Compound  Symmetry  Functional  Lowest optical phonon frequency at Γ (imaginary shown as negative) [cm^-1]
HgRb₂GeSe₄  I4̄2m, #121  PET-OMat-S (machine-learned potential)  35.84
LaIr2GaGe  P4/nmm  GGA-PBEsol  53.53
Sc₃As₂S  Immm, #71  PET-MAD-S 1.6 (machine-learned potential)  106.7
ordered Hf₂Ge₀.₅Si₀.₅  P4/mcc, #124  GGA-PBEsol  98.82
TiScLa₂O₆  P2₁/c, #14  GGA-PBEsol  84.79
Ga₂Pt₂Ca  P4/nmm, #129  GGA-PBEsol  48.03
AuNbZr₂  P4/mmm, #123  MACE-MPA-0 (machine-learned potential)  92.42
PdMgSrBa  R3m, #160  MACE-MPA-0 (machine-learned potential)  57.42
PtNa₂I₆  R3̄, #148  rev-vdW-DF2  34.81
Al₂TaTiC₄  C2/m, #12  PET-OMat-S (machine-learned potential)  115.6
TaAu5  P-62m  PET-OMAD-S (machine-learned potential)  60.93
Cu₃Ag₇  Amm2, #38  EAM (force field)  72.00
Hf₂CSb  P6₃/mmc, #194  PET-OMat-S (machine-learned potential)  56.12
BiTeS2O  P4/nmm  GGA-PBEsol  31.56
VMnRuCo  F-43m  PET-OMat-S (machine-learned potential)  200.7
GaIn₂La₃  P3̄m1, #164  PET-OMAD-S (machine-learned potential)  37.66